Calculated properties

- W((CH₃)₃CN)2(N(CH₃)₂)2/HCHO thermal ALD process for W on W(110), doses: 10 Pa for 2 s then 100 Pa for 10 s, with 5 s purges: a mean-field microkinetic model on optB88-vdW//rev-vdW-DF2 (worse than guessing on published processes) (remark: this model missed its lab check; the model has no sink for the precursor's carbon, so any that stays limits growth; saturation is unsure, as dense layers rebuild the surface; no growth of W, with solid WC favoured; that may be false, as this functional puts deposition too far uphill) net W deposition per ALD cycle at 400 °C 0.0090 atoms/nm²